Computed values

crystal & symmetry & case & functional & remark & result \\
\hline
Si3W5 & I4/mcm, tetragonal & W5Si3-type structure, in tension along [001], other stresses relaxed & DFT (r2SCAN) & - & bond length d of the most stretched W–W pair at a tensile strain of 0% 2.469 Å; bond length d of the most stretched W–W pair at a tensile strain of 1% 2.493 Å; bond length d of the most stretched W–W pair at a tensile strain of 2.5% 2.530 Å; bond length d of the most stretched W–W pair at a tensile strain of 5% 2.592 Å \\
W & Im-3m & ordered alloy with S on 1 of 16 W sites, neutral W15S cell of symmetry P4mm, in tension along [100], other stresses relaxed & DFT (r2SCAN) & the cell distorts with no load, and only one orientation of that was followed & bond length d of the most stretched W–W pair at a tensile strain of 0% 3.184 Å; bond length d of the most stretched W–W pair at a tensile strain of 1% 3.218 Å; bond length d of the most stretched W–W pair at a tensile strain of 2.5% 3.269 Å; bond length d of the most stretched W–W pair at a tensile strain of 5% 3.355 Å; bond length d of the most stretched W–W pair at a tensile strain of 7.5% 3.442 Å; bond length d of the most stretched W–W pair at a tensile strain of 8.8% 3.495 Å \\